Computed values

* Be3HgS2Se2 [R3m], (11-20) surface, 7.3 Å film: DFT-PBEsol ionization potential 5.6 eV
* Al4P3As [R3m, no. 160], (11-20) surface plane, film thickness 7.8 Å: DFT-HSE06 ionization potential 6.1 eV
* LiC [Immm, no. 71], (100) surface plane, film thickness 5.4 Å: DFT (LDA) ionization potential 6.2 eV
* Hf2LaKO6 [I-42m, no. 121], (100) surface plane, film thickness 11.4 Å: HSE06@PBE ionization potential 7.1 eV
* monteponite (CdO), (001) surface plane, film thickness 14.1 Å: r2SCAN+D3(BJ) ionization potential 5.0 eV
* ZnMgO2 [R-3m, no. 166], (10-10) surface plane, film thickness 4.4 Å: DFT-PBE ionization potential 4.2 eV
* NaLi2Sc3N3Cl3 [Cm], (010) surface, 10.0 Å film: DFT-r2SCAN ionization potential 4.7 eV
* Bi2O2Se [I4/mmm, no. 139], (101) surface plane, film thickness 3.7 Å: DFT (LDA) ionization potential 5.3 eV [lab value: Bi2O2Se (I4/mmm): ionisation energy 5.1 eV (n-type, valence band level)]
* SiGe5 [I-4m2], (100) surface, 6.0 Å film, hydrogen-capped: DFT-r2SCAN ionization potential 4.7 eV
* InScO3 [R3c], (11-20) surface, 10.8 Å film: DFT-PBEsol ionization potential 6.6 eV
* Hg2P3Cl [C2/c, no. 15], (001) surface plane, film thickness 3.7 Å: DFT-PBEsol ionization potential 5.3 eV
* MoSeTe [P3m1, no. 156], atomically thin sheet, 2-layer stack: rVV10 (remark: doubtful) ionization potential 4.2 eV
* Sn2TeSe, atomically thin sheet: DFT (LDA) ionization potential 4.1 eV
* AlNbO4 [Pbcn], (010) surface, 5.6 Å film: DFT-PBE ionization potential 7.4 eV
* anatase-type ZrO2 [I41/amd], (110) surface, 7.0 Å film: DFT-PBEsol ionization potential 5.8 eV
* GeBi2Te4, atomically thin sheet: DFT-PBE (remark: doubtful) ionization potential 4.6 eV